DFT results

* HgIn2TeSe3 in Cm, #8: HSE06 formation energy from the elements -0.53 eV per atom
* L12 VIr3: r2SCAN density of states within about 0.2 eV of the Fermi energy 0.484 states/eV per atom, average Fermi velocity 5.198 10⁵ m/s
* Hf2SiB6 in P6/mmm: r2SCAN ρ_calc 8.572 g cm⁻³, nearest-neighbor distance averaged over all atoms 2.015 Å, length of lattice vector a 5.298 Å, length of lattice vector c 3.586 Å, average distance from the Si site to its 12 nearest neighbors 2.517 Å
* ZrMoN in Pmn2_1, #31: r2SCAN formation energy from the elements -0.86 eV per atom